First-principles data

Compound & Space group & Case & Method & Remark & Result \\
\hline
HfZrS2Te2 & - & sheet & DFT-PBE & doubtful & vacuum work function 4.6 eV \\
La$_3$Si$_3$Sb & P-6m2, hexagonal & neutral Si antisite on the Sb site (Si$_{Sb}$), 28-atom cell & DFT (LDA) & - & avg. 1NN radial relaxation around the defect (+ outward, − inward) -0.275 Å; maximum atomic displacement in the host lattice 0.275 Å \\
ZnAg$_3$ & Imm2, orthorhombic & - & PET-MAD-S 1.6 (machine-learned potential) & - & bulk modulus B$_0$ 87 GPa \\
SnGeC2 & - & neutral Ge vacancy in a sheet, 32-atom cell & DFT-PBE & - & vacuum work function 4.5 eV \\